DFT results

[PBEsol] IrPd3As8 (R-3) (remark: without LO-TO splitting): top zone-centre optical mode = 265 cm⁻¹
[PET-OMat-S (machine-learned potential)] CaPt₃P (calcium platinum phosphide) (I4mm, #107) (remark: without LO-TO splitting): top zone-centre optical mode = 436 cm⁻¹
[PBEsol] ZrV₂B₂ (zirconium vanadium boride) (I4/mmm, #139) (remark: without LO-TO splitting): top zone-centre optical mode = 740 cm⁻¹
[PBEsol] CdSn₄Se₅ (cadmium tin selenide) (I4/m, #87) (remark: without LO-TO splitting): top zone-centre optical mode = 137 cm⁻¹
[EAM (force field)] ordered W₀.₅Mo₀.₅Pd₂ (P4/mmm, #123) (remark: without LO-TO splitting): top zone-centre optical mode = 198 cm⁻¹
[PBEsol] NaAgF₂ (sodium silver fluoride) (R-3m, #166) (remark: without LO-TO splitting): top zone-centre optical mode = 469 cm⁻¹
[rev-vdW-DF2] SnHgS₂ (tin mercury sulfide) (P-3m1, #164) (remark: without LO-TO splitting): top zone-centre optical mode = 321 cm⁻¹
[MACE-MPA-0 (machine-learned potential)] intermetallic Fe₅Pt (R-3m, #166) (remark: not the ground state; doubtful: it relaxed to a cell whose proportions differ from the given one's by over 8%; without LO-TO splitting): top zone-centre optical mode = 237 cm⁻¹
[MACE-MPA-0 (machine-learned potential)] Y₄ZnC₂Bi (P-6m2, #187) (remark: without LO-TO splitting): top zone-centre optical mode = 329 cm⁻¹
[PET-OMat-S (machine-learned potential)] Ta2NbWC2 (P3m1) (remark: without LO-TO splitting): top zone-centre optical mode = 640 cm⁻¹
[rVV10] Hf₃S₂SeTe₃ (R3, #146) (remark: without LO-TO splitting): top zone-centre optical mode = 265 cm⁻¹
[MACE-MPA-0 (machine-learned potential)] intermetallic SrMg₂In₆ (Immm, #71) (remark: without LO-TO splitting): top zone-centre optical mode = 204 cm⁻¹
[PET-OMAD-S (machine-learned potential)] intermetallic Nb₄W₃Mo₄ (C2/m, #12) (remark: without LO-TO splitting): top zone-centre optical mode = 246 cm⁻¹
[PBEsol] Al4AsSb3 (P3m1) (remark: without LO-TO splitting): top zone-centre optical mode = 351 cm⁻¹
[PBEsol] intermetallic Zr₂NbRh (P4/mmm, #123) (remark: without LO-TO splitting): top zone-centre optical mode = 218 cm⁻¹
[PBEsol] Ti₄InSnC₂ (titanium indium tin carbide) (P-6m2, #187) (remark: without LO-TO splitting): top zone-centre optical mode = 639 cm⁻¹
[PET-MAD-S 1.6 (machine-learned potential)] ordered GaP₀.₂Sb₀.₈ (Imm2, #44) (remark: without LO-TO splitting): top zone-centre optical mode = 336 cm⁻¹
[r2SCAN] Co2Ni2InSb (P-6m2) (remark: not the ground state; doubtful; without LO-TO splitting): top zone-centre optical mode = 247 cm⁻¹
[PBEsol] LiNaSeO₄ (I-4, #82) (remark: without LO-TO splitting): top zone-centre optical mode = 838 cm⁻¹
[PBEsol] AuAg2In (I4/mmm) (remark: without LO-TO splitting): top zone-centre optical mode = 153 cm⁻¹
[PBEsol] intermetallic SrZrPd₂ (P4/mmm, #123) (remark: without LO-TO splitting): top zone-centre optical mode = 181 cm⁻¹
[MACE-MPA-0 (machine-learned potential)] intermetallic Sc₂IrPt (P4/mmm, #123) (remark: without LO-TO splitting): top zone-centre optical mode = 282 cm⁻¹
[PBEsol] MnPd8 (I4/mmm) (remark: without LO-TO splitting): top zone-centre optical mode = 211 cm⁻¹
[PET-OMat-S (machine-learned potential)] Cd₃Mg₂S₄Se (Imm2, #44) (remark: without LO-TO splitting): top zone-centre optical mode = 356 cm⁻¹
[r2SCAN] intermetallic CaPd₂NiGa₄ (R-3m, #166) (remark: without LO-TO splitting): top zone-centre optical mode = 203 cm⁻¹
[PBEsol] Ru₂LaSiAs (I4mm, #107) (remark: without LO-TO splitting): top zone-centre optical mode = 378 cm⁻¹
[PET-OMat-S (machine-learned potential)] intermetallic Hf₄ZnGa (P4/mcc, #124) (remark: without LO-TO splitting): top zone-centre optical mode = 274 cm⁻¹
[PET-OMat-S (machine-learned potential)] Au3In2Sb (Cmcm) (remark: without LO-TO splitting): top zone-centre optical mode = 161 cm⁻¹
[PBEsol] YSc4Pd5 (P4/mmm) (remark: without LO-TO splitting): top zone-centre optical mode = 291 cm⁻¹
[PBEsol] Ti₅CN₄ (I4/mmm, #139) (remark: without LO-TO splitting): top zone-centre optical mode = 642 cm⁻¹
[PET-OMat-S (machine-learned potential)] NbW₂AlN₄ (niobium tungsten aluminum nitride) (P3m1, #156) (remark: without LO-TO splitting): top zone-centre optical mode = 807 cm⁻¹
[SevenNet-l3i5 (machine-learned potential)] KRhTe₂ (potassium rhodium telluride) (R3m, #160) (remark: without LO-TO splitting): top zone-centre optical mode = 146 cm⁻¹